Within SevenNet-l3i5 (machine-learned potential), ordered Mg0.5Zn0.5O (#59) is found to have a formation energy of -2.00 eV per atom.
Within MS1, Au2CuIn (I4/mmm) is found to have a formation energy of -0.13 eV per atom.